{"compound": "amorphous InGaZnO4 cooled from the melt at 270 K/ps", "system": "O atom (bonded to 2 In and 1 Zn; 3.32 Å from the defect) at interstitial H (charge +1; as a hydroxyl; nearest metals Zn at 2.3 Å, In at 2.5 Å, Zn at 2.8 Å, In at 2.9 Å and Zn at 3.1 Å)", "method": "r2SCAN", "remark": "not checked against measurements; a learned potential made the glass; without the cell's charged background, about 0.2 eV higher per unit of positive charge; with the core hole its sign may differ", "ΔE_B(O 1s, initial state) with respect to the pristine-film O average [eV]": -0.03, "O 1s binding energy shift in the initial-state approximation, relative to the same atom without the defect [eV]": 0.10}